Computed values

YPtIn (P-62m) by PBEsol + spin-orbit coupling => ħω_p 3.4 eV, r.m.s. band velocity at the Fermi level 0.34 ×10⁶ m/s, total density of states at EF (spin up + spin down) 0.81 per eV per atom, total e–ph coupling constant 0.51, transport electron-phonon coupling constant 0.53, median phonon energy weighted by α_tr²F(ω)/ω 13 meV
Ca2Ga2O5 (Ima2) by r2SCAN (remark: signs depend on the cell's orientation) => SHG tensor component d31 -1.22 pm/V, SHG tensor component d33 0.82 pm/V, SHG tensor component d32 -0.61 pm/V